formula; space group; system; method; average volume per atom [Å3/atom]
MgSeO; R3; -; PBE; 15.2
ordered Ga0.5Al0.5As; Cm, no. 8; -1.5% [100] uniaxial strain; PBEsol; 22.8
CdSnSSe; P4/mmm, no. 123; at a pressure of 2 GPa; LDA; 21.9
AgPt intermetallic; P3m1, no. 156; -; MACE-MPA-0 (machine-learned potential); 16.6